{"compound": "La3LuO6", "space_group": "P3m1, no. 156", "system": "+3.6% uniaxial strain along [0001], other dimensions held", "method": "PET-OMat-S (machine-learned potential)", "total energy per atom referenced to zero strain [meV per atom]": 7.832, "axial stress under uniaxial loading (tensile positive) [GPa]": 4.374}
{"compound": "ScRh2NiB", "space_group": "P4/mmm, no. 123", "system": "-3% biaxial strain in the (110) plane", "method": "MACE-MPA-0 (machine-learned potential)", "total energy per atom referenced to zero strain [meV per atom]": 19.72, "mean in-plane stress σ∥ (positive = tensile) [GPa]": -8.004}
{"compound": "Si4C3Ge", "space_group": "Pmm2, no. 25", "system": "+2% biaxial strain in the (001) plane, other dimensions held", "method": "HSE06", "remark": "doubtful", "total energy per atom referenced to zero strain [meV per atom]": 11.95}
{"compound": "β-MoSi2", "space_group": "P6222", "system": "+2.4% biaxial strain in the (10-10) plane", "method": "r2SCAN", "total energy per atom referenced to zero strain [meV per atom]": 23.74, "mean in-plane stress σ∥ (positive = tensile) [GPa]": 11.40}
{"compound": "Pt5Au", "space_group": "P4/mmm, no. 123", "system": "-1.2% biaxial strain in the (001) plane", "method": "PBEsol", "remark": "doubtful", "total energy per atom referenced to zero strain [meV per atom]": 2.886}
{"compound": "zinc-blende BeS", "space_group": "F-43m", "system": "+2% biaxial strain in the (110) plane", "method": "r2SCAN", "total energy per atom referenced to zero strain [meV per atom]": 7.915, "mean in-plane stress σ∥ (positive = tensile) [GPa]": 4.272}
{"compound": "BaMgAsBr", "space_group": "P4/nmm, no. 129", "system": "+2% biaxial strain in the (110) plane, other dimensions held", "method": "PBEsol", "total energy per atom referenced to zero strain [meV per atom]": 5.495, "mean in-plane stress σ∥ (positive = tensile) [GPa]": 1.481}
{"compound": "HgSnSe", "space_group": "Cmme, no. 67", "system": "+2% biaxial strain in the (001) plane", "method": "r²SCAN+rVV10", "remark": "doubtful", "total energy per atom referenced to zero strain [meV per atom]": 7.413}